Computed values

* thermal (plasma-free) ALD of Rh on Rh(111), Rh(CH2CHCH2)3 + CH3OH chemistry, doses: 10 Pa for 2 s then 100 Pa for 10 s, with 5 s purges: a mean-field microkinetic model on optB88-vdW//rev-vdW-DF2 (worse than guessing on published processes) (remark: this model missed its lab check; the model has no sink for the precursor's carbon, so any that stays limits growth; no growth of Rh, with solid C favoured; that may be false, as this functional puts deposition too far uphill) net areal density of Rh atoms added per cycle at 100 °C 0.00 atoms/nm², net areal density of Rh atoms added per cycle at 200 °C 0.00 atoms/nm², net areal density of Rh atoms added per cycle at 300 °C 0.00 atoms/nm², net areal density of Rh atoms added per cycle at 400 °C 0.019 atoms/nm²